Compound & Symmetry & System & Functional & Remark & net magnetization [Bohr magnetons per atom] & experimental value \\
\hline
hexagonal intermetallic MgFe$_{2}$ & P6$_{3}$/mmc, No. 194 & (10$\bar{1}$0) slab, d$_{slab}$ = 4.1 Å & WC & - & 1.69 & - \\
MnIrCoAl & F-43m & - & PBEsol+SOC & - & 1.00 & - \\
tetragonal terbium copper antimonide (TbCuSb$_{2}$) & P4/nmm, No. 129 & (100) slab, d$_{slab}$ = 8.6 Å & PBEsol+SOC & - & 1.45 & - \\
MnNi2S6 & C2/m & - & r2SCAN+rVV10 & - & 0.33 & - \\
rhombohedral intermetallic HfZrCrMn$_{3}$ & R3m, No. 160 & - & DFT (LDA) & - & 0.24 & - \\
YNp3H8 & Pm-3m & - & r2SCAN+SOC & - & 0.94 & - \\
triclinic intermetallic FeCo$_{4}$Ni$_{7}$ & P$\bar{1}$, No. 2 & (001) slab, d$_{slab}$ = 6.0 Å & hybrid DFT (HSE06) & - & 1.40 & - \\
orthorhombic intermetallic Mn$_{5}$FeCo$_{6}$ & Cmmm, No. 65 & (010) slab, d$_{slab}$ = 17.9 Å & DFT-PBEsol & - & 2.07 & - \\
tetragonal intermetallic Fe$_{3}$RhCo$_{2}$ & P4/mmm, No. 123 & - & HISS & - & 2.46 & - \\
tetragonal intermetallic Ti$_{2}$MnFe & P4/mmm, No. 123 & - & DFT (r2SCAN) & doubtful & 0.23 & - \\
cubic intermetallic Y$_{3}$Fe$_{4}$Ga$_{4}$ & I$\bar{4}$3m, No. 217 & (001) slab, d$_{slab}$ = 10.9 Å & DFT (LDA) & - & 0.11 & - \\
monoclinic cupric sulfate (CuSO$_{4}$) & P2$_{1}$/m, No. 11 & two-dimensional (2D) nanosheet, thickness of 2 layers & HSE06+D3(BJ) & not the ground state & 0.17 & - \\
strontium cobalt tungstate & I4/m & - & HISS & not the ground state & 0.30 & - \\
intermetallic Fe$_{3}$CoNi & - & thin film exposing the (11$\bar{2}$0) face, approximately 7 Å thick, with Mn on the outermost Fe sites & hybrid DFT (HSE06) & - & 2.58 & - \\
tetragonal intermetallic IrPt$_{4}$Ni$_{5}$ & P4/mmm, No. 123 & (101) slab, d$_{slab}$ = 10.6 Å & DFT (r2SCAN) & - & 0.64 & - \\
tetragonal intermetallic MnAuZn$_{2}$ & I$\bar{4}$m2, No. 119 & - & HSE12s & - & 1.11 & - \\
monoclinic intermetallic Fe$_{2}$Pd$_{6}$Ag & C2/m, No. 12 & (001) slab, d$_{slab}$ = 7.6 Å & DFT (r2SCAN) & - & 1.00 & - \\
rhombohedral copper lead fluoride (CuPbF$_{6}$) & R$\bar{3}$, No. 148 & - & DFT (LDA) & - & 0.12 & - \\
tetragonal calcium nickel oxide (CaNiO$_{3}$) & I4/mcm, No. 140 & (100) slab, d$_{slab}$ = 10.1 Å & hybrid DFT (HSE06) & - & 0.20 & - \\
tetragonal intermetallic Ni$_{2}$MnGa & I4/mmm, No. 139 & - & DFT (LDA) & - & 0.98 & Ni2MnGa (Fm-3m): saturation moment per atom 1.05 μB \\
orthorhombic manganese rhodium silicide (Mn$_{2}$Rh$_{3}$Si) & Cmmm, No. 65 & (010) slab, d$_{slab}$ = 6.3 Å & DFT (r2SCAN) & - & 1.53 & - \\
Fe4Co3 & I4/mmm & (100) surface, 4.2 Å film & hybrid DFT (HSE06) & doubtful: the cells may be in different spin or electronic states, so their differences needn't come from the stated change & 2.60 & - \\
tetragonal cesium chromium selenide (Cs$_{4}$CrSe$_{4}$) & I$\bar{4}$2m, No. 121 & - & hybrid DFT (HSE06) & - & 0.22 & - \\
monoclinic indium manganese titanium sulfide (In$_{2}$MnTi$_{2}$S$_{6}$) & C2/m, No. 12 & - & DFT-PBEsol & - & 0.34 & - \\